amorphous In-Zn-O with In:Zn = 1:2, O atom (neighbours Zn at 1.97 Å (which has 4 O), Zn at 2.03 Å (5 O), In at 2.18 Å (5 O), In at 2.26 Å (6 O); 2.44 Å from the defect) at interstitial H (charge 0; as H on metal; nearest metals Zn at 1.7 Å, Zn at 1.8 Å, In at 2.3 Å, In at 2.7 Å and Zn at 3.5 Å)
functional: r2SCAN
remark: a learned potential made the glass; this form is never the stable one in HSE06
site-projected s spin magnetisation (PAW sphere): 0.003 electrons
on-site p spin magnetisation within the PAW radius: 0.069 electrons

InGaZnO4 in the amorphous phase, Ga atom (neighbours O at 1.88, 1.91, 1.95, 1.99 and 2.17 Å; nearest metal Zn at 3.07 Å; 4.42 Å from the defect) at an O vacancy (charge +1; the missing O was bonded to 3 In and 1 Ga; nearest metals In at 2.1 Å, In at 2.2 Å, In at 2.3 Å, Ga at 2.3 Å and Ga at 3.3 Å)
functional: r2SCAN
remark: a learned potential made the glass; it may ionize in a larger cell; this form is never the stable one in HSE06
site-projected s spin magnetisation (PAW sphere): 0.005 electrons
on-site p spin magnetisation within the PAW radius: 0.004 electrons
d contribution to the atomic spin moment inside the PAW sphere: 0.001 electrons

amorphous Ga-Zn-O with Ga:Zn = 5:1, Ga atom (neighbours O at 1.90, 1.92, 1.95, 1.96 and 2.09 Å; nearest metal Ga at 2.80 Å; 2.12 Å from the defect) at an O vacancy (charge +1; the missing O was bonded to 3 Ga and 1 Zn; nearest metals Ga at 1.7 Å, Ga at 2.1 Å, Ga at 2.1 Å, Zn at 2.7 Å and Ga at 3.5 Å)
functional: HSE06 on r2SCAN geometries
remark: a learned potential made the glass; this form is never the stable one in HSE06
site-projected s spin magnetisation (PAW sphere): 0.002 electrons
on-site p spin magnetisation within the PAW radius: 0.006 electrons
d contribution to the atomic spin moment inside the PAW sphere: 0.005 electrons

Ga2O3 in the amorphous phase, Ga atom (neighbours O at 1.87, 1.87, 1.89 and 2.02 Å; nearest metal Ga at 2.77 Å; 1.95 Å from the defect) at an O vacancy holding one H (charge 0; as H on metal; the missing O was bonded to 4 Ga; nearest metals Ga at 1.6 Å, Ga at 2.0 Å, Ga at 2.2 Å, Ga at 2.2 Å and Ga at 3.3 Å)
functional: HSE06 on r2SCAN geometries
remark: a learned potential made the glass; it may ionize in a larger cell; this form is never the stable one in HSE06
site-projected s spin magnetisation (PAW sphere): 0.047 electrons
on-site p spin magnetisation within the PAW radius: 0.047 electrons
d contribution to the atomic spin moment inside the PAW sphere: 0.016 electrons

amorphous Ga-Zn oxide (Ga:Zn = 1:5), Zn atom (neighbours O at 1.93, 2.06 and 2.10 Å; nearest metal Zn at 2.90 Å; 1.84 Å from the defect) with the most spin in its sphere at an O vacancy (charge +1; the missing O was bonded to 4 Zn; nearest metals Zn at 1.8 Å, Zn at 2.3 Å, Zn at 2.5 Å, Zn at 2.7 Å and Zn at 3.1 Å)
functional: HSE06 on r2SCAN geometries
remark: a learned potential made the glass; it may ionize in a larger cell; this form is never the stable one in HSE06
site-projected s spin magnetisation (PAW sphere): 0.121 electrons
on-site p spin magnetisation within the PAW radius: 0.060 electrons
d contribution to the atomic spin moment inside the PAW sphere: -0.006 electrons

amorphous oxide with a metal composition of In:Ga:Zn = 1:3:2, In atom (neighbours O at 2.05, 2.19, 2.20, 2.20, 2.29 and 2.31 Å; nearest metal Zn at 2.96 Å; 3.79 Å from the defect) at an O vacancy (charge +1; the missing O was bonded to 2 Ga and 2 Zn; nearest metals Zn at 1.6 Å, Ga at 1.8 Å, Ga at 2.3 Å, Zn at 2.4 Å and Ga at 3.4 Å)
functional: LAK on r2SCAN geometries
remark: a learned potential made the glass; this form is never the stable one in HSE06
site-projected s spin magnetisation (PAW sphere): 0.001 electrons
on-site p spin magnetisation within the PAW radius: 0.000 electrons
d contribution to the atomic spin moment inside the PAW sphere: 0.001 electrons

amorphous Ga-Zn-O with Ga:Zn = 1:1, Ga atom (neighbours O at 1.84, 1.86 and 1.91 Å; H at 1.61 Å; nearest metal Ga at 2.86 Å; 1.55 Å from the defect) at an O vacancy holding one H (charge 0; as H on metal; the missing O was bonded to 2 Ga and 1 Zn; nearest metals Ga at 1.6 Å, Ga at 2.0 Å, Zn at 2.2 Å, Ga at 3.3 Å and Ga at 3.5 Å)
functional: LAK on r2SCAN geometries
remark: a learned potential made the glass; it may ionize in a larger cell; this form is never the stable one in HSE06
site-projected s spin magnetisation (PAW sphere): -0.007 electrons
on-site p spin magnetisation within the PAW radius: -0.003 electrons
d contribution to the atomic spin moment inside the PAW sphere: 0.013 electrons

amorphous In-Ga-O with In:Ga = 1:2, In atom (neighbours O at 2.11, 2.16, 2.18, 2.20, 2.24 and 2.28 Å; nearest metal Ga at 2.95 Å; 4.35 Å from the defect) at an O vacancy (charge +1; the missing O was bonded to 3 Ga; nearest metals Ga at 1.8 Å, Ga at 2.3 Å, Ga at 2.7 Å, Ga at 2.9 Å and Ga at 3.0 Å)
functional: r2SCAN
remark: a learned potential made the glass; it may ionize in a larger cell; this form is never the stable one in HSE06
site-projected s spin magnetisation (PAW sphere): 0.003 electrons
on-site p spin magnetisation within the PAW radius: 0.000 electrons
d contribution to the atomic spin moment inside the PAW sphere: 0.000 electrons

amorphous oxide with a metal composition of In:Ga:Zn = 2:1:3, In atom (neighbours O at 2.12, 2.21, 2.22, 2.23, 2.29 and 2.31 Å; nearest metal Zn at 3.06 Å; 3.09 Å from the defect) at interstitial H (charge 0; as H on metal; nearest metals Zn at 1.7 Å, In at 2.0 Å, Zn at 2.8 Å, Zn at 2.9 Å and Zn at 3.0 Å)
functional: HSE06 on r2SCAN geometries
remark: a learned potential made the glass; the structure isn't a minimum in HSE06; this form is never the stable one in HSE06
site-projected s spin magnetisation (PAW sphere): -0.002 electrons
on-site p spin magnetisation within the PAW radius: -0.002 electrons
d contribution to the atomic spin moment inside the PAW sphere: 0.000 electrons

amorphous In-Zn-O with In:Zn = 1:5, Zn atom (neighbours O at 1.93, 1.98, 2.01 and 2.11 Å; H at 1.67 Å; nearest metal In at 2.95 Å; 1.67 Å from the defect) at interstitial H (charge 0; as H on metal; nearest metals Zn at 1.7 Å, Zn at 1.7 Å, Zn at 2.4 Å, Zn at 2.5 Å and Zn at 2.9 Å)
functional: LAK on r2SCAN geometries
remark: a learned potential made the glass; the structure isn't a minimum in HSE06; this form is never the stable one in HSE06
site-projected s spin magnetisation (PAW sphere): -0.010 electrons
on-site p spin magnetisation within the PAW radius: 0.000 electrons
d contribution to the atomic spin moment inside the PAW sphere: 0.086 electrons

amorphous Ga-Zn oxide (Ga:Zn = 1:2), H atom (neighbours Ga at 1.66 Å (which has 4 O), Zn at 1.78 Å (3 O); nearest O at 2.56 and 2.65 Å) at an O vacancy holding one H (charge 0; as H on metal; the missing O was bonded to 2 Ga and 1 Zn; nearest metals Zn at 1.9 Å, Ga at 2.0 Å, Ga at 2.0 Å, Zn at 2.5 Å and Ga at 3.3 Å)
functional: HSE06 on r2SCAN geometries
remark: a learned potential made the glass; it may ionize in a larger cell; this form is never the stable one in HSE06
site-projected s spin magnetisation (PAW sphere): 0.011 electrons

amorphous In-Ga-Zn oxide (In:Ga:Zn = 1:2:1), Ga atom (neighbours O at 1.81, 1.85 and 1.97 Å; nearest metal Ga at 2.87 Å; 1.75 Å from the defect) with the most spin in its sphere at an O vacancy (charge +1; the missing O was bonded to 1 In and 2 Ga; nearest metals Ga at 1.7 Å, In at 2.0 Å, Ga at 2.4 Å, Zn at 2.7 Å and Ga at 3.6 Å)
functional: HSE06 on r2SCAN geometries
remark: a learned potential made the glass; this form is never the stable one in HSE06
site-projected s spin magnetisation (PAW sphere): 0.081 electrons
on-site p spin magnetisation within the PAW radius: 0.094 electrons
d contribution to the atomic spin moment inside the PAW sphere: 0.010 electrons

amorphous oxide with a metal composition of In:Ga:Zn = 4:1:1, In atom (neighbours O at 2.03, 2.10, 2.12 and 2.15 Å; nearest metal In at 3.04 Å; 2.24 Å from the defect) at an O vacancy (charge +1; the missing O was bonded to 4 In; nearest metals In at 1.8 Å, In at 2.1 Å, In at 2.2 Å, In at 2.6 Å and In at 3.6 Å)
functional: r2SCAN
remark: a learned potential made the glass; this form is never the stable one in HSE06
site-projected s spin magnetisation (PAW sphere): 0.005 electrons
on-site p spin magnetisation within the PAW radius: 0.006 electrons
d contribution to the atomic spin moment inside the PAW sphere: 0.004 electrons

amorphous In-Ga-Zn oxide (In:Ga:Zn = 2:1:2), Zn atom (neighbours O at 1.97, 1.98, 1.99 and 2.09 Å; nearest metal Zn at 2.89 Å; 4.09 Å from the defect) at interstitial H (charge 0; as H on metal; nearest metals Zn at 1.7 Å, Ga at 3.0 Å, Zn at 3.4 Å, In at 3.4 Å and In at 3.5 Å)
functional: HSE06 on r2SCAN geometries
remark: a learned potential made the glass; the structure isn't a minimum in HSE06; this form is never the stable one in HSE06
site-projected s spin magnetisation (PAW sphere): 0.000 electrons
on-site p spin magnetisation within the PAW radius: 0.000 electrons
d contribution to the atomic spin moment inside the PAW sphere: 0.002 electrons

amorphous In-Ga-O with In:Ga = 1:5, Ga atom (neighbours O at 1.90, 1.92 and 1.92 Å; nearest metal Ga at 3.11 Å; 1.74 Å from the defect) with the most spin in its sphere at an O vacancy (charge +1; the missing O was bonded to 3 Ga; nearest metals Ga at 1.7 Å, Ga at 2.7 Å, Ga at 2.7 Å, Ga at 3.2 Å and Ga at 3.3 Å)
functional: r2SCAN
remark: a learned potential made the glass; this form is never the stable one in HSE06
site-projected s spin magnetisation (PAW sphere): 0.201 electrons
on-site p spin magnetisation within the PAW radius: 0.115 electrons
d contribution to the atomic spin moment inside the PAW sphere: 0.001 electrons

amorphous oxide with a metal composition of In:Ga:Zn = 4:2:3, In atom (neighbours O at 2.07, 2.09, 2.11 and 2.18 Å; nearest metal Zn at 3.25 Å; 2.33 Å from the defect) at an O vacancy (charge +1; the missing O was bonded to 1 In, 1 Ga and 1 Zn; nearest metals Ga at 1.7 Å, In at 2.3 Å, Zn at 2.4 Å, In at 2.9 Å and Zn at 3.2 Å)
functional: HSE06 on r2SCAN geometries
remark: a learned potential made the glass; it may ionize in a larger cell; this form is never the stable one in HSE06
site-projected s spin magnetisation (PAW sphere): 0.011 electrons
on-site p spin magnetisation within the PAW radius: 0.007 electrons
d contribution to the atomic spin moment inside the PAW sphere: 0.005 electrons